Simulation summary

- ScZrNiRu [F4̄3m, #216]: DFT-r2SCAN ħω_p 4.11 eV, RMS Fermi velocity 4.23 ×10⁵ m/s, electrical resistivity times electron MFP 12.9 ×10⁻¹⁶ Ω m²
- MgRhZn₂ [P4/mmm, #123]: DFT-r2SCAN elastic stiffness constant C11 148 GPa, elastic stiffness constant C12 104 GPa, elastic stiffness constant C13 104 GPa, elastic stiffness constant C33 155 GPa, elastic stiffness constant C44 76.8 GPa, elastic stiffness constant C66 73.7 GPa
- Tl₂UGeS₄ [P2/m, #10]: r2SCAN+rVV10 electric field gradient Vzz at Ge 1.39 ×10²¹ V/m², Ge-site field-gradient asymmetry parameter 0.57, absolute value of the nuclear quadrupole coupling constant of germanium 6.61 MHz, frequency of the uppermost Ge NQR line 1.07 MHz
- KTlCdF₆ [P312, #149]: DFT-r2SCAN formation energy -2.39 eV atom⁻¹
- HgZnSeS [R3m, #160]: r2SCAN+rVV10 splitting of the top two valence bands 0.00 eV
- SnS (tin monosulfide) [P3m1, #156]: r2SCAN+rVV10 in-plane (ab) hole effective mass 1.8 m_0, hole effective mass along [001] 0.20 m_0; vs expt.: SnS (orthorhombic, Pnma): hole mass = 0.2 m_e (single crystal, in the basal plane, infrared free-carrier reflection), hole mass = 0.95 m_e (density-of-states)
- Mg₄Pd₂In₃ [C2/m, #12]: DFT-r2SCAN L* value 85, colour parameter a* 2, CIELAB b* (+ yellow, − blue) 0.00, chroma in the CIE L*a*b* colour space 2
- CsKSnF₄ [I4mm, #107]: r2SCAN+SOC valence-band spin-splitting energy 5 meV, valence-band spin-splitting coefficient α 0.11 eV Å, spin-orbit-induced spin splitting in the conduction band 30 meV, CB spin-splitting coefficient α 0.18 eV Å
- Tl₂PtBrCl₃ [Amm2, #38]: r2SCAN+rVV10 hole effective mass along the a axis 0.45 m_0, hole effective mass along b 0.69 m_0, hole effective mass along [001] 0.85 m_0
- Cu2PtSi [Imm2]: DFT-r2SCAN L* value 80, colour parameter a* 1, CIELAB b* (+ yellow, − blue) 7, chroma in the CIE L*a*b* colour space 7
- ScZr9O20 [P1]: DFT-r2SCAN average atomic basin volume of scandium from Bader analysis 8.4 Å^3, average atomic basin volume of zirconium from Bader analysis 9.9 Å^3, average atomic basin volume of oxygen from Bader analysis 12.1 Å^3
- Sr₂PdPt₃Si₄ [P4̄m2, #115]: DFT-r2SCAN nearest-neighbour Pt–Si distance 2.47 Å, nearest-neighbour Pd–Si distance 2.49 Å, nearest-neighbour Sr–Si distance 3.25 Å
- SrAgIrF₆ [P3̄1c, #163]: DFT-r2SCAN silver 4d occupation number per atom 9.9, centroid of the occupied Ag 4d PDOS (E_VBM = 0) -1.73 eV, iridium 5d occupation number per atom 6.9, centroid of the occupied Ir 5d PDOS (E_VBM = 0) -1.91 eV, fluorine 2p occupation number per atom 5.6, centroid of the occupied F 2p PDOS (E_VBM = 0) -5.03 eV
- C₆H₁₄F₄N₂O₂Zr [P1̄, #2]: DFT-HSE06 calculated E_gap 6.12 eV
- ZrNiAl₃ [P2₁/m, #11]: DFT-r2SCAN formation energy -0.58 eV atom⁻¹
- CaPd₃Sn₂ [Pnma, #62]: DFT-r2SCAN electric field gradient Vzz at Ca -1.24 ×10²¹ V/m², Ca-site field-gradient asymmetry parameter 0.39, absolute value of the nuclear quadrupole coupling constant of calcium 1.22 MHz, frequency of the uppermost Ca NQR line 0.258 MHz
- NiPdSn [P2₁/m, #11]: DFT-r2SCAN Re εr at 633 nm wavelength -7.2, imaginary part of the dielectric constant at a wavelength of 633 nm 19
- CrNi₇ [P4/mmm, #123]: DFT-r2SCAN ρλ along the worst axis 7.63 ×10⁻¹⁶ Ω m², current spin polarisation P -10 %
- Nd2(C3H2O6)3·6H2O [R32]: r2SCAN+rVV10 in-plane (ab) hole effective mass 5.5 m_0, hole effective mass along [001] 2.3 m_0
- NbMo₂Te₆ [C2/m, #12]: r2SCAN+rVV10 magnetic moment per atom 0.00 μB per atom
- Ti₂Zn₅Si [Pbam, #55]: DFT-r2SCAN N(EF) 0.37 per eV per atom
- ScRu₂Sn [Fm3̄m, #225]: DFT-r2SCAN tin 5p occupation number per atom 2.7, barycentre of the filled part of the Sn 5p band referenced to the Fermi energy -3.38 eV
- NiAs₂O₄ [P4₂/mbc, #135]: r2SCAN+U shifted to the HSE06 gap refractive index perpendicular to the c axis at 589 nm 2.02, index of refraction along c at a wavelength of 589 nm 2.11
- NbRhPt₄ [C2/m, #12]: DFT-r2SCAN electric field gradient Vzz at Nb 3.94 ×10²¹ V/m², Nb-site field-gradient asymmetry parameter 0.42, absolute value of the nuclear quadrupole coupling constant of niobium 30.5 MHz, frequency of the uppermost Nb NQR line 5.01 MHz, electric field gradient Vzz at Rh 3.23 ×10²¹ V/m², Rh-site field-gradient asymmetry parameter 0.13